- MoNi6Zn (P4/mmm): DFT (r2SCAN) theoretical density 9.479 g/cm³, mean nearest-neighbour (NN) spacing 2.507 Å, a-axis length 3.570 Å, lattice constant c 7.058 Å, Ni-site bond length averaged over the 12 nearest neighbours 2.515 Å
- Hf2AlGe2 (C2/m): DFT (r2SCAN) a-axis length 7.060 Å, b lattice parameter 7.788 Å, lattice constant c 3.826 Å, theoretical density 9.953 g/cm³, mean nearest-neighbour (NN) spacing 2.654 Å, mean interatomic distance between germanium and its 9 nearest neighbouring atoms 2.732 Å
- KPbSb (P6_3mc): DFT-PBEsol E_form -0.28 eV/atom
- Ca3PbF8 (Pm-3m), (001)-plane biaxial strain: -0.8%: B3PW91 calculated minimum vertical band gap 7.414 eV